Simulation summary

The neutral point defect v(Sn) in rhombohedral ordered Sn₀.₂Si₀.₈C in R3m, No. 160 (40-atom cell) was studied in PW91 (remark: doubtful: the moment doesn't fit the electron count, so bands are partly filled on this k-mesh), where its net spin magnetization integrated over the cell equals 1.114 Bohr magnetons and its maximum atom-resolved spin moment equals 0.220 Bohr magnetons.
The neutral point defect Fᵢ in rhombohedral Cr₂O₃ (chromia) in R-3c, No. 167 (40-atom cell) was studied in vdW-DF2, where its net spin magnetization integrated over the cell equals 1 Bohr magnetons and its maximum atom-resolved spin moment equals 2.510 Bohr magnetons.
Within PBE, P substituting for Se in a sheet of MoSe2 (12.5% P) (remark: doubtful: the moment doesn't fit the electron count, so bands are partly filled on this k-mesh) is found to have a net spin magnetization integrated over the cell of 0.649 Bohr magnetons and a maximum atom-resolved spin moment of 0.160 Bohr magnetons.
Within mBJ, the neutral point defect Fᵢ in rutile-type silica (24-atom cell) is found to have a net spin magnetization integrated over the cell of 1 Bohr magnetons and a maximum atom-resolved spin moment of 0.679 Bohr magnetons.
Within LDA, the neutral point defect v(Ge) in orthorhombic ordered Sn₀.₅Ge₀.₅O₂ in Pmn2₁, No. 31 (24-atom cell) is found to have a net spin magnetization integrated over the cell of 3.946 Bohr magnetons and a maximum atom-resolved spin moment of 0.592 Bohr magnetons.
Within r2SCAN, a neutral Ag vacancy in LaAgHf2O6 in Pmn21 (40-atom cell) is found to have a net spin magnetization integrated over the cell of 1 Bohr magnetons and a maximum atom-resolved spin moment of 0.146 Bohr magnetons.
Within r2SCANh, I substituting for S in CdBe3SSe3 in R3m (1 in 4) (remark: doubtful) is found to have a net spin magnetization integrated over the cell of 0.000 Bohr magnetons and a maximum atom-resolved spin moment of 0.000 Bohr magnetons.
Within rSCAN, the point defect Fe(Ga) in tetragonal GaBP₂ in P-4m2, No. 115 (1 in 8) is found to have a net spin magnetization integrated over the cell of 3 Bohr magnetons and a maximum atom-resolved spin moment of 2.294 Bohr magnetons.
The point defect In(Mg) in alpha-magnesium hydride (1 in 16) was studied in PBEsol (remark: doubtful), where its net spin magnetization integrated over the cell equals 0.099 Bohr magnetons and its maximum atom-resolved spin moment equals 0.024 Bohr magnetons.
Al substituting for Si in 2H-SiC in P63mc (under -0.5% of biaxial strain in the (0001) plane, 25% Al) was studied in TPSS (remark: doubtful), where its net spin magnetization integrated over the cell equals 0.211 Bohr magnetons and its maximum atom-resolved spin moment equals 0.095 Bohr magnetons.
Within WC, a neutral Ga vacancy in wurtzite GaN in P63mc (36-atom cell) is found to have a net spin magnetization integrated over the cell of 3 Bohr magnetons and a maximum atom-resolved spin moment of 0.244 Bohr magnetons.
Within mBJ, a neutral Ta-on-Lu antisite (site 1 of 2) in Lu2TaNbO8 in P2 (24-atom cell) is found to have a net spin magnetization integrated over the cell of 2 Bohr magnetons and a maximum atom-resolved spin moment of 0.807 Bohr magnetons.